First-principles data

The reaction O-H* + MoCl5 → O-MoCl4* + HCl at a full inhibitor layer of acetic acid (bound by AcOH + OH* → C2H3O2* + H2O; 5.4 per nm²), less one molecule per cell, on amorphous Al2O3 with 7.2×10¹⁴ OH/cm² (supercell area 1.11 nm², p_gas = 10 Pa) was studied in transition-state theory on rev-vdW-DF2//r²SCAN+rVV10 (remark: not checked against measurements; a surface atom is drawn up, over an unknown barrier; from a constrained structure, not a true saddle; one patch of a glass that a learned potential made; the reference layer relaxed to a lower form; the slab has a lower form; the top may be a constrained point on the way into the layer; with estimated vibrations), where its log10 of the net rate per site in s⁻¹, ignoring competing reactions (250 °C) equals -17.1, its log10 of the net rate per site in s⁻¹, ignoring competing reactions (400 °C) equals -13.9 and its log10 of the net rate per site in s⁻¹, ignoring competing reactions (550 °C) equals -11.8.
Within HSE06 hybrid DFT, oxygen vacancy (V_O) in amorphous indium gallium zinc oxide with In:Ga:Zn = 1:3:6 (model 6 (154 atoms/cell), Fermi level at EC, reservoir ½O2) (remark: a learned potential made the glass; not checked against measurements) is found to have a formation energy at the most stable site (charge +2) of 2.38 eV and a formation energy at the most stable site (charge 0) of 2.30 eV.
Within r2SCAN meta-GGA, an O atom (bonded to 3 In; to 4 In without the defect; 1.43 Å from the defect) at interstitial H (charge +1; as a hydroxyl; nearest metals In at 2.5 Å, In at 2.6 Å, In at 2.8 Å, In at 2.9 Å and In at 2.9 Å) in a-InGaZnO (In:Ga:Zn = 10:1:1) (remark: such values missed their lab check; a learned potential made the glass; the structure isn't a minimum in HSE06; includes a lasting rearrangement of the glass) is found to have a quadrupole coupling C_Q of ¹⁷O of -2.20 MHz and a field-gradient asymmetry η of 0.64.
Within r²SCAN+rVV10, ZrCp(NMe2)3 adsorbed on α-cristobalite SiO2(101) with 4.9 Si-CH3 per nm² (undissociated, 0.61 molecules/nm²) (remark: not checked against measurements) is found to have an adsorption energy (negative if bound) of -0.62 eV.
The recoil ejection of SiF from the surface of H-terminated Si(100)-(2×1) (initially one H per dimer atom) with 1.7 H atoms per nm² replaced by F (COM kick to SiF along the outward normal, 3 Si-Si bonds to slab, group's Si at depth 1.51 Å from topmost atom, A_cell = 1.18 nm², T = 0 K) was studied in r²SCAN+rVV10 on r²SCAN geometries (remark: the same calculation in r2SCAN missed its lab check on differences between elements' cohesive energies), where its frozen-atom removal energy (to take neutral SiF far away with every atom frozen) equals 6.58 eV.
Si substitutional at the Te site of freestanding single-layer 2H-MoTe2 was studied in dielectric-dependent range-separated hybrid r²SCAN (remark: such values missed their lab check), where its transition level above valence band (0/-1) equals 1.48 eV, its transition level below conduction band (0/-1) equals 0.42 eV and its transition level relative to the vacuum level (0/-1) equals -3.92 eV.
The reaction Ga (second layer) + Si (top layer) → Ga (top layer) + Si (second layer) (direct exchange between the top two layers; the two bonded atoms swap places directly, with no adatom or vacancy to help) on clean Si(001)-(2×1) under +1.5% biaxial strain (2.44 nm² surface cell) was studied in transition-state theory on HSE06-D3(BJ)//r²SCAN+rVV10 (remark: not checked against measurements; a bare dimer is flat rather than buckled in some state; its electronic state is in doubt; on this stretched face a flat dimer may be lower), where its log10 of the rate constant of crossing the barrier in s⁻¹ (400 °C) equals 1.3, its log10 of the rate constant of crossing the barrier in s⁻¹ (600 °C) equals 4.1, its log10 of the rate constant of crossing the barrier in s⁻¹ (800 °C) equals 5.9 and its log10 of the rate constant of crossing the barrier in s⁻¹ (1000 °C) equals 7.1.
the gas-phase dissociative ionization e⁻ + i-C3F7CN → (CF3)2CCN + F⁺ + 2 e⁻ (parent molecule: heptafluoroisobutyronitrile) was studied in ωB97M-V//ωB97X-D3(BJ), where its thermochemical threshold energy at 0 K equals 21.59 eV.
Within rev-vdW-DF2//r²SCAN+rVV10, the etch step *TaCl3 + *Cl → TaCl4(g) (the Ta is an adatom, and takes Cl from the terrace) on Ta(110) with a terrace Cl coverage of 0.8 nm⁻² (1.23 nm² surface cell) (remark: not checked against measurements; its electronic state is in doubt) is found to have a reaction energy (to the adsorbed products, before desorption) of 0.71 eV.
Within scalar-relativistic r²SCAN, a pair of neutral Se and Pd atoms in vacuum (lowest-energy spin-unrestricted solution found) is found to have a net number of unpaired spins (0.4 Å apart) of 2, a net number of unpaired spins (0.45 Å apart) of 0.00, a net number of unpaired spins (0.5 Å apart) of 0.00, a net number of unpaired spins (0.6 Å apart) of 0.00, a net number of unpaired spins (0.7 Å apart) of 0.00 and a net number of unpaired spins (0.8 Å apart) of 0.00.
Within HSE06 (relaxed in HSE06), holes self-trapped as a peroxide in the +2 charge state in amorphous indium gallium oxide (In:Ga atomic ratio 1:1) (localized within a few Å of an O site at the valence band maximum, originally coordinated by one Ga (1.91 Å) and two In (2.04, 2.13 Å)) (remark: a learned potential made the glass; not checked against measurements, and a related check on crystals missed; one site in one model) is found to have an effective correlation energy U of -0.24 eV.
The reaction Si-H + HBr → Si-Br + H2 of one molecule with one Si-H bond in hydrogenated amorphous silicon nitride (a-SiN:H, 20 at.% H, Si44N62H26 supercell) (for a single 1.48 Å bond chosen for its low-energy transition state, bond lengths at the attacked atom Si–H 1.48 Å and Si–N 1.74, 1.75 and 1.78 Å, departing H bound to 1 Si) was studied in r²SCAN+rVV10 (remark: not checked against measurements; the glass is a bond-switching model), where its energy of the molecule beside the bond before it reacts (relative to the free gas and the empty glass) equals -0.72 eV.
Within r²SCAN+rVV10 on rescaled rev-vdW-DF2 geometries, the NbSi2(10-12) slab with one S atom substituted at the Nb site 1.2 Å below its Si-terminated surface (S does not stay on-site when relaxed) (remark: the same calculation in rev-vdW-DF2 missed its lab check on pure metals; metastable, as the impurity lies lower away from the site) is found to have a substitution energy (S taken from gaseous H2S minus H2, Nb returned to solid Nb) of 1.78 eV and a segregation energy (from the like site 4.1 Å deep, negative if this site is favored) of -2.59 eV.
CH3CH2CHCH2 adsorbed on the Rh (111) facet was studied in optB88-vdW//rev-vdW-DF2 (remark: the same calculation in rev-vdW-DF2 missed its lab check), where its adsorption energy (negative if bound) equals -1.29 eV and its formation energy (against CH4(g) and H2(g)) equals 2.15 eV.
A surface F atom (bonded to Hf; 0.5 Å below the adsorbate-free surface's top heavy atom; one of 2 alike) beside intact adsorbed pyridine on fluorinated (-111) surface of monoclinic HfO2 with 18.3 F atoms per nm² (0.76 nm⁻² coverage) was studied in r²SCAN on r²SCAN+rVV10 geometries (remark: the surface is metastable, as it has a lower form; a bond of the surface opens), where its Bader charge of F (ground state) equals -0.68 e, its Bader charge of F (with the core hole, counting its charge) equals 0.04 e and its range of the initial-state F 1s shifts over the like atoms (highest less lowest) equals 0.17 eV.
Within rev-vdW-DF2, SiH2N(CH3)2/CoSi(100) with mixed Co/Si termination (remark: this method missed its lab check) is found to have a formation energy (against CH4(g), NH3(g), SiH4(g) and H2(g)) of -0.47 eV.